Simulation summary

## HfKS2 [R-3m, No. 166]
HSE12s results
density of states N(E) averaged over approximately EF ± 0.2 eV: 0.307 states/eV per atom
average electron speed at the Fermi level: 6.697 10⁵ m/s

## FeHfIr2 [P4/mmm, No. 123]
PBEsol+DMFT results
computed energy band gap: 0.00 eV